First-principles data

amorphous InGaZnO4, Ga atom (bonded to 4 O; 3.67 Å from the defect) at an O vacancy holding one H (charge -1; as H on metal; the missing O was bonded to 1 In and 3 Ga; nearest metals Ga at 2.0 Å, Ga at 2.2 Å, Ga at 2.5 Å, In at 2.5 Å and In at 2.9 Å) by LAK on r²SCAN geometries (remark: such values missed their lab check; a learned potential made the glass; metals trap two of the electrons, and in HSE06 such forms are almost never as stable as charge +1) -> gallium-71 quadrupolar coupling C_Q 18.3 MHz